Computed values

Rh2Ge, (100) film, about 11 Å thick, with Co for the outermost Rh by r2SCAN meta-GGA => net magnetic moment 0.3 μB per atom